Simulation summary

## fluorinated rutile TiO2(110), with 5.2 terminal F and 5.2 bridging F per nm², band of the Ti-F stretch of F bonded to Ti (mixed with the motion of the slab's own bonds; one mode per cell), 1.1 nm² surface cell
DFT-PBEsol results
remark: one of several forms of this termination
average interatomic distance in the bonds that stretch: 1.754 Å

## hydroxylated (1̄11)-oriented monoclinic HfO₂ surface with 2.3 × 10¹⁴ terminal and 2.3 × 10¹⁴ bridging OH per cm², band of the O-H stretch of hydrogen-bonded OH bonded to two Hf (one mode per cell) at the reacting site after the step O-H* + SiMe2(NMe2)2 → O-SiMe2(NMe2)* + HNMe2, 1.3 nm² surface cell
r²SCAN+rVV10 results
remark: the product may have lower forms
average interatomic distance in the bonds that stretch: 0.975 Å
longitudinal Cartesian force constant between the bonded atoms: 43.4 eV/Å²
H-bond contact distance between H and O: 2.08 Å

## β-Si₃N₄(0001) surface terminated with 6.0 NH₂ and 6.0 NH per nm², band of the N-H stretch of weakly hydrogen-bonded NH bonded to two Si (2 modes per cell) at the reacting site before the step Mo(CO)6 → Mo(CO)5* + CO, 1.5 nm² surface cell
rev-vdW-DF2 results
average interatomic distance in the bonds that stretch: 1.032 Å

## hydroxylated α-Al2O3(0001), with 15.3 bridging OH per nm², band of the antisymmetric Mo-F stretch of F bonded to Mo (mixed with the bend of OH bonded to two Al; 2 modes per cell) at the reacting site before the step O-H* + O-MoF5* → (O)2MoF4* + HF (earlier: MoF6 binds at O-H and loses F as HF), 1.4 nm² cell
rev-vdW-DF2 results
average interatomic distance in the bonds that stretch: 1.891 Å

## α-cristobalite SiO2(101) with 4.9 single silanols per nm², band of the O-H stretch of OH bonded to Si (one mode per cell) at the reacting site after the step O-HfCl3* + NH3 → O-HfCl2(NH2)* + HCl (earlier: HfCl4 binds at O-H and loses Cl as HCl), 1.6 nm² cell
rev-vdW-DF2 results
remark: the product may have lower forms
average interatomic distance in the bonds that stretch: 0.973 Å

## 4H-SiC(0001) surface with each topmost Si atom terminated by one OH group, band of the Si-C stretch of CH3 bonded to Si (mixed with the rock of CH3 bonded to Si; 2 modes per cell) at the reacting site after the step O-H* + SiMe3(NMe2) → O-SiMe3* + HNMe2, 1.0 nm² surface cell
DFT-PBEsol results
remark: an idealized termination; the product may have lower forms
average interatomic distance in the bonds that stretch: 1.867 Å

## H/Si(001)-(2×1) (fully covered apart from the reacting sites), band of the antisymmetric Si-H stretch of SiH3 bonded to Si (2 modes per cell) at the reacting site after the step Si2H6(g) → Si2H5* + H* (at the two atoms of one dimer (bare Si and bare Ge)), 2.4 nm² surface cell
r²SCAN+rVV10 results
remark: the product may have lower forms
average interatomic distance in the bonds that stretch: 1.485 Å
longitudinal Cartesian force constant between the bonded atoms: 16.6 eV/Å²

## AlN(101̄0) fully covered with Al–NH₂ and N–H groups (one adsorbate per top-layer Al or N), band of the N-C stretch of CH2 bonded to C and N (mixed with the N-C stretch of CH3 bonded to N; skeletal bend at Hf bonded to five N; one mode per cell) at the reacting site after the step N-H* + Hf(NEtMe)4 → N-Hf(NEtMe)3* + HNEtMe, 0.9 nm² surface cell
r²SCAN+rVV10 results
remark: the product may have lower forms
average interatomic distance in the bonds that stretch: 1.451 Å